Formula, Symmetry, Case, Functional, Volume [Å³/atom]
ordered GaAs0.875P0.125, P3m1, -0.8% equibiaxial strain in (0001), PET-MAD-S 1.6+D3(BJ) (machine-learned potential), 22
InAlO3, R32, -, PET-MAD-S 1.6 (machine-learned potential), 11
ordered Ta0.5Nb0.5Ni3, Pmm2, +0.75% equibiaxial strain in (100), SevenNet-l3i5 (machine-learned potential), 12
copper bismuth hydride CuBiH4, Cmmm, at 3 GPa, PBE+D3(BJ), 10
H12CuSiN2O6, P-1, -, rev-vdW-DF2, 7
Ga3As2P, P3m1, -, PET-MAD-S 1.6+D3(BJ) (machine-learned potential), 22
Sr6CN2Te, P4/mmm, at 1.5 GPa, PBE, 26
HfZrCN, Cm, -1.6% uniaxial strain along [100], LDA, 12
Sc-Au-Ga compound ScAuGa, P6_3mc, +0.8% equibiaxial strain in (0001), PBE, 19
Cd2SnMgO4, Pmm2, +1.6% biaxial strain in the (001) plane, PBE, 16
YAl3O6, C2/m, +0.75% biaxial strain in the (001) plane, PBE, 12
aluminum sulfide Al2S3, R3, -, PBEsol+D3(BJ), 20